Within r2SCAN+rVV10, Al incorporated on the Zn sublattice in ordered Mg$_{0.5}$Zn$_{0.5}$Se (space group P$\bar{4}$m2) (an ordered alloy) is found to have a shortest Al–Se bond length, q = +1 of 2.40 Å and an off-center displacement of Al (charge state +1) of 0.01 Å.